We ran GGA-PBEsol on Al-for-Si substitution at the CSL interface of tetragonal MoSi2(110) and TiN(111) (Ti-terminated) (one solute atom per 0.71 nm², matched at 4:9 surface cells, rotated by 0.1°, TiN strained by 0.9% and 0.6%) (remark: the same calculation in r2SCAN missed its lab check; an idealized interface, with no sites tried inside the TiN; the conductor would break within itself first) and found that its effect of solute on work of separation, per solute atom, Rice-Wang (positive = cohesion-enhancing, negative = embrittling), TiN-side fracture surface carrying the solute is 1.34 eV.

When F at the coherent interface of W(001) with TiN(001) (one solute atom per 0.80 nm², matched at 1:1 surface cells, rotated by 0°, TiN strained by 5.9% and 5.9%) is calculated with GGA-PBEsol (remark: the same calculation in r2SCAN missed its lab check; an idealized interface, with no sites tried inside the TiN; a lower, rearranged form isn't counted), the change in Griffith work of interfacial separation per solute atom (Rice-Wang, negative if embrittling), solute on the tungsten fracture surface is -4.66 eV.

We ran RPBE on Si-site Sb at the symmetric tilt grain boundary with (114) boundary plane and [1-10] tilt axis in C11b WSi2 (one solute atom per 0.82 nm²) (remark: not checked against measurements; the fracture surfaces are metastable) and found that its Δ(2γ_int) per solute atom in the Rice-Wang model, solute at its most stable site on either fracture surface (negative = embrittling) is -2.43 eV.

We ran r²SCAN on B segregant at the Ta-terminated Rh(111)/WC-type TaN(0001) coincidence interface (one solute atom per 1.00 nm², matched at 16:13 surface cells, rotated by 13.9°, TaN strained by 1.5% and 1.5%) (remark: this method missed its lab check; an idealized interface, with no sites tried inside the TaN; the host has moments that may be an artifact; the conductor would break within itself first) and found that its effect of solute on work of separation, per solute atom, Rice-Wang (positive = cohesion-enhancing, negative = embrittling), TaN-side fracture surface carrying the solute is 0.18 eV and its change in interfacial work of separation ΔW_sep per area, solute on the TaN side after fracture is 0.03 J m-2.

We ran RPBE on interstitial B at the coincidence interface of C54 TiSi2(001) with Si-terminated 3C-SiC(111) (one solute atom per 0.59 nm², matched at 3:7 surface cells, rotated by 10.7°, SiC strained by 1.6% and 1%, with a the shortest axis and c the longest) (remark: the same calculation in r2SCAN missed its lab check; an idealized interface, with no sites tried inside the SiC; a lower, rearranged form isn't counted; includes a transfer of charge that parted faces wouldn't have) and found that its effect of solute on work of separation, per solute atom, Rice-Wang (positive = cohesion-enhancing, negative = embrittling), SiC-side fracture surface carrying the solute is -1.04 eV.

When carbon at the coincidence-lattice interface between the (110) face of Mo and the (0001) face of Ru (one solute atom per 1.05 nm², matched at 15:16 surface cells, rotated by 24.7°, Ru strained by 3% and 0.9%) is calculated with r²SCAN (remark: this method missed its lab check; an idealized interface, with no sites tried inside the Ru), the change in Griffith work of interfacial separation per solute atom (Rice-Wang, negative if embrittling), solute on the ruthenium fracture surface is -0.38 eV and the change in the Griffith work of interfacial separation due to the solute (solute on the Ru fracture surface) is -0.06 J m-2.

We ran r²SCAN on H at the coincidence interface of Rh(111) with N-terminated wurtzite AlN(000-1) (one solute atom per 0.75 nm², matched at 4:3 surface cells, rotated by 30°, AlN strained by -0.1% and -0.1%) (remark: this method missed its lab check; an idealized interface, with no sites tried inside the AlN; includes a transfer of charge that parted faces wouldn't have) and found that its effect of solute on work of separation, per solute atom, Rice-Wang (positive = cohesion-enhancing, negative = embrittling), AlN-side fracture surface carrying the solute is -2.67 eV and its change in interfacial work of separation ΔW_sep per area, solute on the AlN side after fracture is -0.57 J m-2.

When Cu-doped Σ3 (111)[1-10] symmetric tilt grain boundary of fcc Ir (one solute atom per 0.77 nm²) is calculated with GGA-PBEsol (remark: only its sign in r2SCAN was checked against measurements), the Δ(2γ_int) per solute atom in the Rice-Wang model, solute at its most stable site on either fracture surface (negative = embrittling) is -0.16 eV.

We ran r²SCAN on C at the coincidence-site interface formed by Ru(0001) and 3C-SiC(111) with Si termination (one solute atom per 0.76 nm², matched at 4:3 surface cells, rotated by 30°, SiC strained by 1.4% and 1.4%) (remark: this method missed its lab check; an idealized interface, with no sites tried inside the SiC; includes a transfer of charge that parted faces wouldn't have) and found that its effect of solute on work of separation, per solute atom, Rice-Wang (positive = cohesion-enhancing, negative = embrittling), SiC-side fracture surface carrying the solute is -0.27 eV and its change in interfacial work of separation ΔW_sep per area, solute on the SiC side after fracture is -0.06 J m-2.

When interstitial H at the Σ5 (310)[001] STGB in L1_2-ordered Al3Sc (one solute atom per 1.06 nm²) is calculated with GGA-PBEsol (remark: not checked against measurements), the Δ(2γ_int) per solute atom in the Rice-Wang model, solute at its most stable site on either fracture surface (negative = embrittling) is -0.31 eV.

When interstitial N at the Σ3 (111)[1-10] symmetric tilt grain boundary in RuAl with the CsCl structure (one solute atom per 0.62 nm²) is calculated with r²SCAN (remark: not checked against measurements; the fracture surfaces are metastable), the Δ(2γ_int) per solute atom in the Rice-Wang model, solute at its most stable site on either fracture surface (negative = embrittling) is -1.51 eV, the change in work of separation per unit area (solute at its most stable site on either fracture surface) is -0.39 J m-2 and the fracture-surface segregation energy, lowest over the sites of both surfaces, relative to interstitial solute in bulk RuAl (negative = attractive) is -1.27 eV.

We ran r²SCAN on Mo at the coincidence interface between Ru(0001) and bcc Ta(110) (one solute atom per 0.76 nm², matched at 6:5 surface cells, rotated by 19.5°, Ta strained by 0.2% and -1.8%) (remark: this method missed its lab check; an idealized interface, with no sites tried inside the Ta; the conductor would break within itself first) and found that its change in Griffith work of interfacial separation per solute atom (Rice-Wang, negative if embrittling), solute on the tantalum fracture surface is 1.49 eV and its change in the Griffith work of interfacial separation due to the solute (solute on the Ta fracture surface) is 0.31 J m-2.